ordered LiBSe0.5S1.5 [C2, monoclinic] by HSE => mean Se–neighbor distance (2 nearest neighbors) 2.078 angstrom, mean S–neighbor distance (2 nearest neighbors) 1.929 angstrom